{"compound": "tetragonal ordered Ba₀.₅Ca₀.₅F₂", "space_group": "P4/mmm, #123", "method": "WC", "electron effective mass [m0]": 0.62}
{"compound": "NiPS3", "system": "sheet", "method": "PBE", "remark": "not the ground state", "maximum local spin moment [Bohr magnetons]": 1.256}
{"compound": "hexagonal ordered InGa₀.₅Al₀.₅O₃", "space_group": "P6̄m2, #187", "method": "GW (G₀W₀@PBE)", "calculated direct band gap [eV]": 3.359}
{"compound": "trigonal SrHfCO", "space_group": "P3m1, #156", "method": "PBEsol", "electron effective mass [m0]": 0.43}